indium gallium zinc oxide (space group #10), S_O center, Ga and Zn ordered in rows, charge +1, spin 1/2, on the O site with 2 Ga and 2 Zn at a mean 2.03 Å, about Cs symmetry, nucleus: In with 6 O at 2.14 to 2.24 Å, 4.64 Å from the atom with the most spin, mean of 2 alike / r²SCAN on HSE06 geometries (remark: this charge is never the stable one; the isotropic part lacks core polarization) / A_iso(¹¹⁵In) -28.4 MHz / anisotropic ¹¹⁵In hyperfine interaction constant b (A∥ = a + 2b) 0.71 MHz
bond-breaking step that turns adsorbed AlCl2F into adsorbed AlClF plus chlorine adatom on Al/Ni-terminated NiAl(110) / rev-vdW-DF2 (remark: this method puts whole depositions too far uphill) / ΔE_rxn (species adsorbed separately) 0.26 eV
alpha-quartz silicon(IV) oxide, Au_Si center, charge +1, spin 1, about C1 symmetry, nucleus: O with 1 Si at 1.65 Å and 1 Au at 1.87 Å, 1.87 Å from the atom with the most spin, the lower in isotropic coupling's size of 2 such / DD-PBE0 on HSE06 geometries / ¹⁷O isotropic hyperfine coupling constant -11.7 MHz / axial component of the ¹⁷O hyperfine tensor, (A∥ − A_iso)/2 -24.7 MHz / eQV_zz/h at the ¹⁷O nucleus 7.71 MHz / Voronoi spin population of the atom 0.283 electrons
gas-phase dissociative electron attachment e⁻ + Si2Me6 → SiMe2(SiMe3)⁻ + CH3 / PBE0-D3(BJ)//ωB97X-D3(BJ) (remark: not checked against measurements) / thermochemical threshold at 0 K 2.62 eV
In2O3 (Ia-3) with Hf on 3.12% of the In sites (9.5×10²⁰ cm⁻³), periodic array of neutral dopants, site beside 6 O, at the undoped r2SCAN lattice, site symmetry 2, no spin-orbit coupling / LAK on r²SCAN geometries (remark: the same calculation in HSE06 missed its lab check; another form is close in energy, and other methods may prefer it) / E_F − E_VBM 3.135 eV / upward shift of the absorption onset energy 1.233 eV / optical effective mass of the conduction electrons 0.401 m_0 / unscreened plasma energy ħω_p 1.81 eV
interstitial oxygen at an asymmetric 77° grain boundary in hexagonal close-packed ruthenium, boundary planes (9 -5 -4 -3)/(-3 8 -5 -7), site ranked 110 of 116 from the most stable by a learned potential, 1.09 solute atoms per nm² / r²SCAN + Landauer transport (remark: this method missed its lab check on pure metals' clean boundaries) / excess specific resistance relative to the clean boundary 0.032 fΩ m² / specific resistance (resistance × area) 0.736 fΩ m² / mean probability of electron backscattering into the (9 -5 -4 -3) grain for incidence from that grain 52.2 % / mean probability of electron backscattering into the (-3 8 -5 -7) grain for incidence from that grain 55.7 % / areal Landauer conductance 0.7333 ×10¹⁵ S/m²
the gas-phase dissociation HfCp(NMe2)2 → HfCp(NMe2) + NMe2 / PBE0-D3(BJ)//ωB97X-D3(BJ) (remark: not checked against measurements) / BDE at 0 K 3.90 eV
Mg-doped, O-deficient tetragonal HfO2 (P42/nmc) with Mg on 3.12% of cation sites and compensating vacancies on 1.56% of O sites, clamped to the polar phase's (001) plane at -1% biaxial strain, in its own lowest orientation, one quasi-random Hf31MgO63 cell / LDA (remark: the same calculation in r2SCAN+rVV10 missed its lab check; the tetragonal cell is distorted, and is tetragonal only on average) / tr(ε^S)/3 (static, relative) 26.5 / clamped static out-of-plane κ for a fourfold axis lying in the film plane 30.7 / smallest principal component of the clamped static dielectric tensor 20.9 / intermediate principal low-frequency dielectric constant at constant strain, ionic plus electronic 25.0 / ε_max^S (static, largest principal value) 33.8
[Co(HSO4)(H2O)5]+ in aqueous media, octahedral, quartet, ligand bound by 1 sulfuryl O, protonated at sulfuryl O; ligand, in any protonation state: sulfate / ωB97M-V/SMD//B3LYP-D4 with no outer waters / Wiberg bond order from Co to the ligand's sulfuryl O 0.17 / minimum cobalt–water Wiberg bond index 0.14 / maximum cobalt–water bond order (Wiberg) 0.17
Nd-substituted rutile TiO2 (8-f.u. supercell, 2 Nd_Ti, 1 oxygen vacancy), lowest arrangement found, stress-free, space group P1, the ideal rutile cell's axes a ≤ b / r²SCAN+rVV10 (remark: this method missed its lab check; the rutile cell is partly reconstructed; undoped rutile TiO2 comes out much too soft) / soft phonon frequency for polarization along a 188 1/cm / soft TO mode frequency for E ∥ b 234 1/cm / frequency of the c-polarised soft phonon 214 1/cm / soft-mode fraction of the ionic dielectric constant along a 0.15 / soft-mode fraction of the ionic dielectric constant along b 0.17 / ratio of the soft-mode dielectric strength to the ionic permittivity along c 0.09
gas-phase reaction Rh(acac)(C2H4)2 + NH3 → Rh(NH2)(C2H4)2 + Hacac, acac: acetylacetonato / r²SCAN-D4//PBE0-D3(BJ) (remark: not checked against measurements) / enthalpy change of the reaction at 298 K 164.7 kJ mol⁻¹
β-gallium sesquioxide (space group #12), interstitial Zn diffusion, path: the lowest for long-range travel along one line, charge +2 / PBEsol (remark: a rival form or path lies close; an unconfirmed saddle; not checked against measurements) / pressure derivative of the migration barrier, dE_m/dP -3.3 Å³ / dE_m/dε for in-plane biaxial strain, (001) plane (ε > 0 in tension) -71 meV/% / slope of the hopping barrier versus tensile strain for uniaxial loading along [100] -27 meV/%
amorphous Si36O75H6 cell representing SiO2 with one OH per six silicon atoms, one H2 molecule, at one cell's bottleneck, in a ring of 9 Si and 9 O atoms, centred 1.98 Å from the nearest atom of the undisturbed glass, closest contact H to H 2.04 Å, at the transition state / r²SCAN+rVV10 (remark: the glass is a bond-switching model) / net charge of the molecule from Bader analysis 0.01 e / molecular bond length 0.737 Å / Δr_max of the host atoms 0.25 Å / ΔE_strain of the amorphous host 0.12 eV
F segregated to the coincidence interface between Rh(111) and N-terminated wurtzite AlN(000-1), one solute atom per 0.75 nm², matched at 4:3 surface cells, rotated by 30°, AlN strained by -0.1% and -0.1% / RPBE (remark: the same calculation in r2SCAN missed its lab check; an idealized interface, with no sites tried inside the AlN; a lower, rearranged form isn't counted; a lower, rearranged form on a fracture surface isn't counted) / Rice-Wang change in work of separation per solute atom, solute on the Rh fracture surface (negative if embrittling) -1.96 eV
wurtzite GaN (space group P63mc), Fe on Ga's site next to Si on Ga's site, charge +1, C1 symmetry, local vibrational mode: the 5th highest of 7, in a phonon gap / r²SCAN / fractional contribution to the kinetic energy of the mode from one nitrogen atom located 1.79 Å from the defect silicon 0.04 / polar angle θ of the displacement relative to c (defect Si) 87 deg
bare (001) surface of monoclinic HfO2, surface O atom (bonded to Hf, and to O of the adsorbate; 0.7 Å above the adsorbate-free surface's top heavy atom) beside reacted O3 (split into O2 (on Hf) and O (on Hf and O)), coverage 0.95 per nm² / r²SCAN ΔSCF on r²SCAN+rVV10 geometries (remark: its lab check passed, but had no case like this; the surface is metastable, as it has a lower form; other products may be lower) / initial-state part of BE(O 1s) − BE(substrate O 1s) 2.89 eV